First-principles data

Q: What does r2SCAN+rVV10 give for EtI adsorbed on β-Si3N4(0001) with 6.0 F and 6.0 NH per nm² (coverage 0.67 per nm², intact)?
A: The adsorbate charge state from Bader charge analysis (net charge, electron gain negative) is 0.06 e and the vacuum level shift ΔE_vac due to adsorption is -0.20 eV.

Task: estimate the r2SCAN+rVV10 result for AlHMe2 adsorbed on fluorinated α-Al2O3(0001), with 15.3 bridging F per nm² (coverage 0.73 per nm², intact).
Answer: adsorbate charge state from Bader charge analysis (net charge, electron gain negative) 0.04 e and vacuum level shift ΔE_vac due to adsorption 0.16 eV

Q: What does rev-vdW-DF2 give for Al(EtCp)I adsorbed on Al/Ir-terminated IrAl(110) (remark: some starts fell apart, so it may be short-lived)?
A: The sum of net atomic Bader charges over the adsorbate is 0.27 e, the work function change upon adsorption at one adsorbate per 1.02 nm² is -0.53 eV and the highest harmonic vibrational frequency of the adsorbate is 3064 cm^-1.

Task: estimate the rev-vdW-DF2 result for CHCHCHCHCHCH adsorbed on an aluminum-terminated γ-TiAl(110) slab.
Answer: sum of net atomic Bader charges over the adsorbate -4.04 e, work function change upon adsorption at one adsorbate per 1.37 nm² -0.39 eV and highest harmonic vibrational frequency of the adsorbate 3030 cm^-1